r2SCAN predicts that Rb3TeO4F in P-43m has an average partial charge on rubidium by Bader partitioning of 0.89 e, an average partial charge on tellurium by Bader partitioning of 3.11 e, an average partial charge on oxygen by Bader partitioning of -1.22 e and an average partial charge on fluorine by Bader partitioning of -0.88 e.
HSE06 predicts that Cu2AgTeO6 in C2/c, #15 has a calculated E_g (direct) of 1.79 eV and a calculated energy gap including spin-orbit interaction of 1.75 eV.
r2SCAN+U+rVV10 predicts that Cr2Cs3I9 in P63/mmc, #194 has an ab-plane hole mass of 1.5 m_0 and a m*_h,∥c of 2.7 m_0.
r2SCAN gives MnGa2TeS3 in P1 a G-modulus of 21.9 GPa, a Young modulus of 55.8 GPa, a transverse contraction ratio of 0.28, a volumetric mass density of 4.07 g/cm^3, a bulk modulus B of 40.7 GPa and a universal anisotropy index A^U of 1.4.
r2SCAN predicts that SrCPH6I3 in Pm has a heat of formation of -0.64 eV per atom.
r2SCAN predicts that W2CuYO8 in P-1, #2 has a mean Bader atomic volume of yttrium of 12.8 Å^3, a mean Bader atomic volume of copper of 13.8 Å^3, a mean Bader atomic volume of tungsten of 9.2 Å^3 and a mean Bader atomic volume of oxygen of 13.7 Å^3.
r2SCAN gives MnW5V6 in Immm, #71 (remark: metallic, and in good metals electrons carry most of the heat) a bulk modulus divided by modulus of rigidity of 2.45, a speed of longitudinal sound waves of 5.20 km/s, a shear wave velocity of 2.67 km/s, a Debye velocity of 2.99 km/s, a Debye temperature θ_D of 368 K and a lower limit of lattice thermal conductivity of 1.0 W m⁻¹ K⁻¹.
r2SCAN+U+rVV10 predicts that WTeBr9 in P21/m, #11 has a mean Bader atomic volume of tungsten of 13.4 Å^3, a mean Bader atomic volume of tellurium of 20.6 Å^3 and a mean Bader atomic volume of bromine of 35.6 Å^3.
r2SCAN predicts that Y4SbS3 in Cmmm has an elastic modulus c11 of 153 GPa, an elastic modulus c12 of 25.9 GPa, an elastic modulus c13 of 81.8 GPa, an elastic modulus c22 of 212 GPa, an elastic modulus c23 of 25.7 GPa and an elastic modulus c33 of 150 GPa.
r2SCAN predicts that AgSr2SbO6 in P21/c, #14 has an electron effective mass for density of states calculations of 9.7 m_0, a conduction-band effective DOS at room temperature of 7.6e+20 per cm³, an energy difference between the first and second conduction bands of 0.00 eV, a hole effective mass of 2.9 m_0, a hole density-of-states effective mass of 3.2 m_0 and a N_v at room temperature of 1.4e+20 per cm³.
r2SCAN predicts that NbGaCe2N5 in Cmc21, #36 has a heat of formation of -1.27 eV per atom.
r2SCAN predicts that Sc2SbN in P4/nmm, #129 has an absorptive part of the interband relative permittivity at 3 eV of 12 and an absorptive part of the interband relative permittivity at 5 eV of 8.4.
r2SCAN predicts that Rh4La8Ca in C2/m, #12 has an electric field gradient V_zz at Ca of 1.07 ×10²¹ V/m², an asymmetry parameter of the electric field gradient at Ca of 0.57, an abs(C_Q) for Ca of 1.06 MHz and a highest nuclear quadrupole resonance frequency of calcium of 0.219 MHz.
r2SCAN gives Sb-121 Moessbauer spectrometry of In3Pt4Ba2Sb in P-4m2, #115 a Sb Mössbauer isomer shift with respect to InSb of 0.84 mm/s, a Sb quadrupole coupling constant of 4.68 mm/s, an electric field gradient V_zz at Sb of -10.7 ×10²¹ V/m² and an asymmetry parameter of the electric field gradient at Sb of 0.00.
r2SCAN gives InIrMg4 in C2/c, #15 a calculated electronic band gap of 0.00 eV.
r2SCAN gives δ-VO5P an electron effective mass for density of states calculations of 3.4 m_0, a conduction-band effective DOS at room temperature of 1.6e+20 per cm³, an energy difference between the first and second conduction bands of 0.03 eV, a hole effective mass of 7.1 m_0, a hole density-of-states effective mass of 10 m_0 and a N_v at room temperature of 7.9e+20 per cm³.
r2SCAN gives Pt4BaB in P6/mmm, #191 a g(E_F) of 0.38 per eV per atom.
r2SCAN predicts that Mn2WV3 in P4/mmm, #123 has a g(E_F) of 0.36 per eV per atom.
r2SCAN+rVV10 gives AlAuS2 in C2/c, #15 an average partial charge on gold by Bader partitioning of 0.17 e, an average partial charge on aluminum by Bader partitioning of 2.34 e and an average partial charge on sulfur by Bader partitioning of -1.25 e.
r2SCAN+U predicts that YbUB2O6 in R-3, #148 has a B–O nearest-neighbor distance of 1.38 Å, an Yb–O nearest-neighbor distance of 2.31 Å and a U–O nearest-neighbor distance of 2.36 Å.
r2SCAN+rVV10 gives Ga5I4Br in I4 a VB1–VB2 splitting of 0.50 eV.
r2SCAN predicts that In3CoLa4 in P4/mmm, #123 has a real dielectric function ε_1(633 nm) of -0.77 and an ε″(633 nm) of 26.
r2SCAN+U gives VZnP2O7 in P-1, #2 a maximum integrated spin magnetization within an atomic sphere of 2.27 μB.
r2SCAN gives GaInAu2Sr in P4/nmm, #129 an unscreened Drude ħω_p of 5.07 eV, a minimum unscreened ħω_p over polarizations of 3.33 eV, a lowest-energy plasmon of 11.05 eV, a plasmonic quality factor −ε_1/ε_2 at 633 nm of 0.98, a solar absorptance of an opaque sample of 29 % and a visible light transmittance of a 10 nm film of 30 %.